crystal, space group, functional, E_f [eV atom⁻¹]
Al1 F6 Li2 Na1, "I4_1/acd, no. 142", r2SCAN, -3.44
C4 Nb5 S1, "R-3m, no. 166", PBE, -0.63